DFT results

clean p(2×2)-reconstructed Si0.5Ge0.5(100) surface with asymmetric dimers, surface Si atom (bonded to Si and 2 Ge, and to N of the adsorbate; 0.4 Å below the adsorbate-free surface's top heavy atom) beside intact adsorbed SiMe3(NMe2), coverage = 0.82/nm2 / r2SCAN+rVV10 (remark: one random arrangement of the alloy) / silicon–silicon bond length: 2.40 Å / Si-Ge bond length (min): 2.44 Å / largest bond length d(Si–Ge): 2.54 Å / interatomic distance of the Si-N bond (substrate to adsorbate): 1.98 Å